At the SCAN+rVV10 level, Ti4MoN5 [I4/mmm] (remark: doubtful: it includes the strain energy of another functional's geometry) shows a formation enthalpy of -1.68 eV/atom.

At the DFT (PBEsol) level, Mg2SrUO6 [R-3] shows a formation enthalpy of -2.92 eV/atom.

At the DFT (PBEsol) level, Ru3Ni2Co2 [C2/m] shows a formation enthalpy of 0.15 eV/atom.

According to DFT (PBEsol), AgMnS2 [R3m] has a formation enthalpy of -0.40 eV/atom.

According to DFT (PBEsol), MnFe2Al [P4/mmm] has a formation enthalpy of -0.13 eV/atom.

At the HSE06 hybrid DFT level, GdCoC2 [Cc] shows a formation enthalpy of -0.25 eV/atom.

At the DFT (PBEsol) level, Cs2Cu2HfTe4 [C222] shows a formation enthalpy of -0.66 eV/atom.

According to HSE06 hybrid DFT, AuGaSe2 [P-4m2] (remark: doubtful: it includes the strain energy of another functional's geometry) has a formation enthalpy of -0.39 eV/atom.

According to MACE-MPA-0 (machine-learned potential), Ni2AuCuSn4 [P-3m1] has a formation enthalpy of -0.19 eV/atom.

At the r2SCAN meta-GGA level, calcium copper oxychloride (Ca2CuO2Cl2) [I4/mmm] shows a formation enthalpy of -2.34 eV/atom.

At the DFT (PBEsol) level, Ba2TaSnO6 [P4/mmm] shows a formation enthalpy of -2.65 eV/atom.

At the r2SCAN+rVV10+SOC level, C4H6N2S2Pb [Pmmn] shows a formation enthalpy of 0.04 eV/atom.

According to r2SCAN+rVV10, Ti2SiPTe2 [P-4m2] has a formation enthalpy of -0.81 eV/atom.

According to r2SCAN meta-GGA, AsIn2AlO6 [R3] has a formation enthalpy of -1.94 eV/atom.

According to r2SCAN meta-GGA, In2NBi [P3m1] has a formation enthalpy of 0.08 eV/atom.

According to WC, RbKSc2As2O [I4mm] (remark: doubtful: it includes the strain energy of another functional's geometry) has a formation enthalpy of -1.53 eV/atom.

According to DFT-LDA, ScPdNiGa [F-43m] has a formation enthalpy of -0.74 eV/atom.

At the DFT (PBEsol) level, CrCu5 [C2/m] shows a formation enthalpy of 0.17 eV/atom.

According to HSE06 hybrid DFT, GdAu2Si2 [P4/nmm] has a formation enthalpy of -0.54 eV/atom.

According to HSE06 hybrid DFT, Zr2VAu [P4/mmm] (remark: doubtful: it includes the strain energy of another functional's geometry) has a formation enthalpy of -0.21 eV/atom.

At the optB88-vdW level, In3Se2S [Immm] (remark: doubtful: it includes the strain energy of another functional's geometry) shows a formation enthalpy of -0.55 eV/atom.

According to SevenNet-0 (machine-learned potential), CoPt7 [Fm-3m] has a formation enthalpy of -0.02 eV/atom.

According to SOGGA, Sc4AuCu2Ga [R-3m] has a formation enthalpy of -0.50 eV/atom.

According to DFT (PBEsol), In2SnS4 [Cmcm] has a formation enthalpy of -0.54 eV/atom.